Computed values

| Formula | Symmetry | System | Theory | Result |
|---|---|---|---|---|
| AlGeTe | P-3m1, no. 164 | - | hybrid DFT (HSE06) | theoretical minimum direct energy gap 1.56 eV; theoretical Eg^SOC 1.23 eV |
| Cs5Nb12O32 | P2/m, no. 10 | - | DFT (r2SCAN) | G 23 GPa; E 61 GPa |
| Ba15V32Sb2O83(SeO3)15 | P1, no. 1 | - | hybrid DFT (HSE06) | theoretical Eg 1.7 eV |
| PtTi9O20 | Cmmm, no. 65 | - | DFT (r2SCAN) | average volume per atom 10 Å³/atom |
| Ga2Ti2O7 | P21/c, no. 14 | - | hybrid DFT (HSE06) | formation energy per atom -2.6 eV/atom |
| Cs2CoO2 | I4/mmm | - | r2SCAN+rVV10 | bulk modulus B0 28 GPa |
| ordered W0.5Mo0.5O3 | P21/m, no. 11 | - | r2SCAN+rVV10 | formation energy per atom -2.2 eV/atom |
| CdSb2O6 | P2, no. 3 | - | r2SCAN+rVV10 | G 71 GPa; E 187 GPa |
| CuGaTeSe | I212121, no. 24 | - | r2SCAN+rVV10 | magnetic moment per atom 0.0 μB per atom |
| ZrSb | P63/mmc, no. 194 | no spin | DFT (r2SCAN) | density 6.92 g cm⁻³; E_coh per atom 4.91 eV/atom; DOS at EF 0.655 per eV per atom |
| ZnTi2O4 | R3m, no. 160 | (11-20) surface plane | DFT (r2SCAN) | work function φ 3.8 eV |
| Tl2ZnSnS4 | I-42m, no. 121 | - | G0W0@r2SCAN (with r2SCAN's spin-orbit coupling added) | theoretical min. direct gap (G0W0, incl. SOC) 1.56 eV; theoretical ΔEg (direct minus fundamental, SOC-corrected G0W0) 0.00 eV |